Q: What does r2SCAN give for Ta2Fe3Sn (P63/mmc)?
A: The Ta 5d PDOS per atom integrated over occupied states is 4.1, the centre of gravity of the occupied Ta 5d states with respect to the Fermi energy is -2.22 eV, the Fe 3d PDOS per atom integrated over occupied states is 6.7, the centre of gravity of the occupied Fe 3d states with respect to the Fermi energy is -2.69 eV, the Sn 5s PDOS per atom integrated over occupied states is 1.3 and the centre of gravity of the occupied Sn 5s states with respect to the Fermi energy is -9.03 eV.

Task: estimate the r2SCAN+rVV10 result for C₁₂H₁₇N₃O₃ (No. 2).
Answer: N 2p PDOS per atom integrated over occupied states 3.1 and centroid of the occupied N 2p PDOS (E_VBM = 0) -6.29 eV

Task: estimate the r2SCAN result for RbTl(BH₄)₂ (No. 166).
Answer: Rb 4p PDOS per atom integrated over occupied states 6.0, centroid of the occupied Rb 4p PDOS (E_VBM = 0) -8.82 eV, Tl 6s PDOS per atom integrated over occupied states 2.0, centroid of the occupied Tl 6s PDOS (E_VBM = 0) -2.19 eV, Tl 6p PDOS per atom integrated over occupied states 0.4 and centroid of the occupied Tl 6p PDOS (E_VBM = 0) -2.85 eV

Task: estimate the r2SCAN result for YRh₂Zn₁₀ (No. 69).
Answer: Y 4d PDOS per atom integrated over occupied states 2.7, centre of gravity of the occupied Y 4d states with respect to the Fermi energy -2.38 eV, Rh 4d PDOS per atom integrated over occupied states 8.7, centre of gravity of the occupied Rh 4d states with respect to the Fermi energy -2.45 eV, Zn 3d PDOS per atom integrated over occupied states 10 and centre of gravity of the occupied Zn 3d states with respect to the Fermi energy -7.56 eV

Q: What does r2SCAN give for CaYNi₂In₄ (No. 38)?
A: The Y 4d PDOS per atom integrated over occupied states is 2.1, the centre of gravity of the occupied Y 4d states with respect to the Fermi energy is -2.23 eV, the Ni 3d PDOS per atom integrated over occupied states is 8.9, the centre of gravity of the occupied Ni 3d states with respect to the Fermi energy is -1.62 eV, the In 5s PDOS per atom integrated over occupied states is 1.2 and the centre of gravity of the occupied In 5s states with respect to the Fermi energy is -5.86 eV.

Task: estimate the r2SCAN+rVV10 result for Tm(OH)₂Cl (No. 11).
Answer: Tm 5d PDOS per atom integrated over occupied states 1.2, centroid of the occupied Tm 5d PDOS (E_VBM = 0) -3.04 eV, O 2p PDOS per atom integrated over occupied states 5.0, centroid of the occupied O 2p PDOS (E_VBM = 0) -3.02 eV, H 1s PDOS per atom integrated over occupied states 0.3 and centroid of the occupied H 1s PDOS (E_VBM = 0) -5.70 eV

Q: What does r2SCAN give for Nb2Ru5ZnB2 (P4/mbm)?
A: The Nb 4d PDOS per atom integrated over occupied states is 3.9, the centre of gravity of the occupied Nb 4d states with respect to the Fermi energy is -2.83 eV, the Ru 4d PDOS per atom integrated over occupied states is 7.3, the centre of gravity of the occupied Ru 4d states with respect to the Fermi energy is -2.80 eV, the Zn 3d PDOS per atom integrated over occupied states is 9.9 and the centre of gravity of the occupied Zn 3d states with respect to the Fermi energy is -6.97 eV.

Q: What does r2SCAN+rVV10 give for RbTl₂IrBr₆ (No. 59)?
A: The Rb 4p PDOS per atom integrated over occupied states is 6.0, the centroid of the occupied Rb 4p PDOS (E_VBM = 0) is -10.74 eV, the Tl 6s PDOS per atom integrated over occupied states is 2.0, the centroid of the occupied Tl 6s PDOS (E_VBM = 0) is -4.12 eV, the Tl 6p PDOS per atom integrated over occupied states is 0.8 and the Ir 5d PDOS per atom integrated over occupied states is 7.6.

Q: What does r2SCAN+rVV10 give for C₉H₁₀BF₃N₃P (No. 4)?
A: The P 3p PDOS per atom integrated over occupied states is 2.7, the centroid of the occupied P 3p PDOS (E_VBM = 0) is -2.10 eV, the N 2p PDOS per atom integrated over occupied states is 3.0, the centroid of the occupied N 2p PDOS (E_VBM = 0) is -5.50 eV, the F 2p PDOS per atom integrated over occupied states is 5.6 and the centroid of the occupied F 2p PDOS (E_VBM = 0) is -3.72 eV.

Q: What does r2SCAN+rVV10 give for K₃LiU₂S₆ (No. 12)?
A: The K 3p PDOS per atom integrated over occupied states is 6.0, the centre of gravity of the occupied K 3p states with respect to the Fermi energy is -14.48 eV, the U 6d PDOS per atom integrated over occupied states is 2.4, the U 5f PDOS per atom integrated over occupied states is 2.9, the centre of gravity of the occupied U 5f states with respect to the Fermi energy is -1.21 eV and the S 3p PDOS per atom integrated over occupied states is 4.7.

Task: estimate the r2SCAN result for Au₂ZnAl₂ (No. 59).
Answer: Au 5d PDOS per atom integrated over occupied states 9.6, centre of gravity of the occupied Au 5d states with respect to the Fermi energy -5.82 eV, Zn 3d PDOS per atom integrated over occupied states 10, centre of gravity of the occupied Zn 3d states with respect to the Fermi energy -7.77 eV, Al 3p PDOS per atom integrated over occupied states 2.5 and centre of gravity of the occupied Al 3p states with respect to the Fermi energy -3.96 eV

Q: What does r2SCAN+rVV10 give for SrCa₃Ni (No. 31)?
A: The Ni 3d PDOS per atom integrated over occupied states is 9.2 and the centre of gravity of the occupied Ni 3d states with respect to the Fermi energy is -1.61 eV.

Task: estimate the r2SCAN result for La₂Rh₃CuSi₄ (No. 115).
Answer: La 5d PDOS per atom integrated over occupied states 2.2, centre of gravity of the occupied La 5d states with respect to the Fermi energy -2.74 eV, La 4f PDOS per atom integrated over occupied states 0.2, centre of gravity of the occupied La 4f states with respect to the Fermi energy -1.98 eV, Rh 4d PDOS per atom integrated over occupied states 8.4 and centre of gravity of the occupied Rh 4d states with respect to the Fermi energy -2.91 eV

Task: estimate the r2SCAN+rVV10 result for Ba2RuRhSi2 (P-4m2).
Answer: Ba 5p PDOS per atom integrated over occupied states 6.0, centre of gravity of the occupied Ba 5p states with respect to the Fermi energy -13.93 eV, Ru 4d PDOS per atom integrated over occupied states 7.6, centre of gravity of the occupied Ru 4d states with respect to the Fermi energy -2.42 eV, Rh 4d PDOS per atom integrated over occupied states 8.5 and centre of gravity of the occupied Rh 4d states with respect to the Fermi energy -3.05 eV

Task: estimate the r2SCAN result for BaSr₃Mg₂ (No. 99).
Answer: Ba 5p PDOS per atom integrated over occupied states 6.0 and centre of gravity of the occupied Ba 5p states with respect to the Fermi energy -14.43 eV

Task: estimate the r2SCAN result for Ca2Au5Si (I4mm).
Answer: Au 5d PDOS per atom integrated over occupied states 9.7, centre of gravity of the occupied Au 5d states with respect to the Fermi energy -4.89 eV, Si 3p PDOS per atom integrated over occupied states 3.3 and centre of gravity of the occupied Si 3p states with respect to the Fermi energy -4.23 eV

Task: estimate the r2SCAN+rVV10 result for C11H6As2Fe3O9 (Cmc21).
Answer: As 4s PDOS per atom integrated over occupied states 1.5, centroid of the occupied As 4s PDOS (E_VBM = 0) -10.45 eV, As 4p PDOS per atom integrated over occupied states 3.2, centroid of the occupied As 4p PDOS (E_VBM = 0) -2.54 eV, O 2p PDOS per atom integrated over occupied states 4.4 and centroid of the occupied O 2p PDOS (E_VBM = 0) -6.15 eV

Q: What does r2SCAN give for Sc₅Rh (No. 12)?
A: The Sc 3d PDOS per atom integrated over occupied states is 1.8, the centre of gravity of the occupied Sc 3d states with respect to the Fermi energy is -1.22 eV, the Rh 4d PDOS per atom integrated over occupied states is 8.4 and the centre of gravity of the occupied Rh 4d states with respect to the Fermi energy is -2.94 eV.

Q: What does r2SCAN give for La₅Ni₂Bi (No. 140)?
A: The La 5d PDOS per atom integrated over occupied states is 2.3, the centre of gravity of the occupied La 5d states with respect to the Fermi energy is -1.67 eV, the La 4f PDOS per atom integrated over occupied states is 0.2, the centre of gravity of the occupied La 4f states with respect to the Fermi energy is -1.35 eV, the Ni 3d PDOS per atom integrated over occupied states is 8.8 and the centre of gravity of the occupied Ni 3d states with respect to the Fermi energy is -1.93 eV.

Task: estimate the r2SCAN result for Ca₃NiIn₃Ge₂ (No. 189).
Answer: Ge 4s PDOS per atom integrated over occupied states 1.5, centre of gravity of the occupied Ge 4s states with respect to the Fermi energy -8.13 eV, Ge 4p PDOS per atom integrated over occupied states 3.6 and centre of gravity of the occupied Ge 4p states with respect to the Fermi energy -1.95 eV

Q: What does r2SCAN+rVV10 give for TlCeCuSe₃ (No. 63)?
A: The Cu 3d PDOS per atom integrated over occupied states is 9.7, the centroid of the occupied Cu 3d PDOS (E_VBM = 0) is -1.97 eV, the Se 4p PDOS per atom integrated over occupied states is 4.5 and the centroid of the occupied Se 4p PDOS (E_VBM = 0) is -2.33 eV.

Task: estimate the r2SCAN result for CaAg6O8 (Fm-3m).
Answer: Ag 4d PDOS per atom integrated over occupied states 9.3, centre of gravity of the occupied Ag 4d states with respect to the Fermi energy -4.43 eV, O 2p PDOS per atom integrated over occupied states 5.0 and centre of gravity of the occupied O 2p states with respect to the Fermi energy -3.71 eV

Task: estimate the r2SCAN result for La3NiAu3 (Imm2).
Answer: Au 5d PDOS per atom integrated over occupied states 9.5 and centre of gravity of the occupied Au 5d states with respect to the Fermi energy -5.00 eV

Task: estimate the r2SCAN+rVV10 result for α-K₂Hg₃Sn₂S₈.
Answer: Sn 5p PDOS per atom integrated over occupied states 2.0, S 3p PDOS per atom integrated over occupied states 4.8 and centroid of the occupied S 3p PDOS (E_VBM = 0) -2.24 eV

Task: estimate the r2SCAN result for Gd₃PdAl₃Ge₂ (No. 189).
Answer: Al 3p PDOS per atom integrated over occupied states 2.1, centre of gravity of the occupied Al 3p states with respect to the Fermi energy -3.39 eV, Ge 4s PDOS per atom integrated over occupied states 1.3, centre of gravity of the occupied Ge 4s states with respect to the Fermi energy -9.06 eV, Ge 4p PDOS per atom integrated over occupied states 2.9 and centre of gravity of the occupied Ge 4p states with respect to the Fermi energy -2.95 eV

Q: What does r2SCAN+rVV10 give for Rb4CePa3S12 (Im-3m)?
A: The Pa 5f PDOS per atom integrated over occupied states is 1.7, the centre of gravity of the occupied Pa 5f states with respect to the Fermi energy is -1.34 eV, the S 3p PDOS per atom integrated over occupied states is 4.5 and the centre of gravity of the occupied S 3p states with respect to the Fermi energy is -1.73 eV.

Task: estimate the r2SCAN+rVV10 result for K2LiPaS4 (P2/m).
Answer: K 3p PDOS per atom integrated over occupied states 6.0, centroid of the occupied K 3p PDOS (E_VBM = 0) -12.86 eV, Pa 6d PDOS per atom integrated over occupied states 2.8, Pa 5f PDOS per atom integrated over occupied states 1.7, centroid of the occupied Pa 5f PDOS (E_VBM = 0) -0.94 eV and S 3p PDOS per atom integrated over occupied states 4.7

Task: estimate the r2SCAN result for Ca₃Pd₃Pt (No. 63).
Answer: Pd 4d PDOS per atom integrated over occupied states 9.6, centre of gravity of the occupied Pd 4d states with respect to the Fermi energy -2.90 eV, Pt 5d PDOS per atom integrated over occupied states 9.3 and centre of gravity of the occupied Pt 5d states with respect to the Fermi energy -2.67 eV

Q: What does r2SCAN give for ZnIn₃Sn (No. 14)?
A: The Sn 5s PDOS per atom integrated over occupied states is 1.5, the centre of gravity of the occupied Sn 5s states with respect to the Fermi energy is -6.79 eV, the Sn 5p PDOS per atom integrated over occupied states is 2.5 and the centre of gravity of the occupied Sn 5p states with respect to the Fermi energy is -3.01 eV.

Task: estimate the r2SCAN result for Re₃P₄ (No. 12).
Answer: Re 5d PDOS per atom integrated over occupied states 6.0, centre of gravity of the occupied Re 5d states with respect to the Fermi energy -3.31 eV, P 3p PDOS per atom integrated over occupied states 3.4 and centre of gravity of the occupied P 3p states with respect to the Fermi energy -4.61 eV

Task: estimate the r2SCAN result for Hf₂Ir₃Sn₂ (No. 160).
Answer: Sn 5p PDOS per atom integrated over occupied states 2.8 and centre of gravity of the occupied Sn 5p states with respect to the Fermi energy -4.60 eV

Task: estimate the r2SCAN+rVV10 result for Rb₄La₃AcSe₈ (No. 166).
Answer: Rb 4p PDOS per atom integrated over occupied states 6.0, centroid of the occupied Rb 4p PDOS (E_VBM = 0) -10.02 eV, La 5d PDOS per atom integrated over occupied states 1.7, La 4f PDOS per atom integrated over occupied states 0.2, centroid of the occupied La 4f PDOS (E_VBM = 0) -0.53 eV and Ac 6d PDOS per atom integrated over occupied states 1.8